DFT results

PBEsol predicts that BaSrNF (#160) (remark: doubtful) has a directionally averaged hole effective mass (harmonic mean) of 4.380 m_0.

HISS gives CsRb₂K₃TeS₂Se₃ (#1) a calculated energy gap of 2.23 eV.

PET-MAD-S 1.6 (machine-learned potential) gives Sn₂Ge₃S₂Se₃ (#160) (under an applied pressure of 0.5 GPa) a volume per atom of 24.2 Å³/atom.

r²SCAN-L gives Zr2InGa (P4/mmm) a volume per atom of 20.4 Å³/atom.

LDA gives LiBC₄As₄ (#215) a directionally averaged hole effective mass (harmonic mean) of 2.314 m_0.

PBE0 gives RbCN (#9) (using the KCN cell parameters) a calculated energy gap of 7.39 eV.

PBEsol gives Al₂SbBi (#115) a calculated energy gap of 0.51 eV.

r2SCAN gives Cd₂SnGeP₄ (#82) ((100) in-plane biaxial strain of +2.4%) (remark: without LO-TO splitting) a top zone-centre optical mode of 353 1/cm.

EAM (force field) predicts that MoNiAl (P-6m2) has a softest optical mode frequency at q = 0 (negative if unstable) of 30.34 1/cm.

r2SCAN gives Li₂SnSTe₂ (#156) a crystal density of 4.824 g/cm^3, a mean distance to the closest neighbouring atom of 2.816 Å, a cell parameter a of 3.971 Å, a unit cell dimension c of 10.58 Å and an average Li-site bond length (6 nearest neighbors) of 2.926 Å.

PBEsol gives NbAu₃ (#166) a cell parameter a of 5.819 Å, a unit cell dimension c of 7.108 Å, a mean distance to the closest neighbouring atom of 2.904 Å and a mean bond length at the Nb site for 12-fold coordination of 2.907 Å.

r2SCAN predicts that MgZrRhAl (#216) has a calculated Eg^dir of 1.363 eV.